3C-carborundum (F-43m), pair made of a carbon-on-silicon antisite defect and a carbon-on-silicon antisite defect, 3C, q = +1, Cs symmetry | PBEsol at r2SCAN's lattice | average C–C bond length over 3 neighbors, for the defect's C with the shorter nearest-C distance: 1.537 Å | bond length C–C, 4th shortest at the defect: 1.568 Å
carbon (C) (Fd-3m), pair made of arsenic on a lattice site and the carbon self-interstitial, Cs-symmetric defect, net charge -1 | HSE06 at r2SCAN's lattice (remark: the defect has a further local mode, which wasn't calculated) | interatomic distance d_C–C from the defect C, averaged over 3 adjacent C atoms: 1.362 Å